When gaseous InS⁺ (triplet, cation of: indium monosulfide) is calculated with ωB97X-D3(BJ), the distance between In and S is 3.020 Å.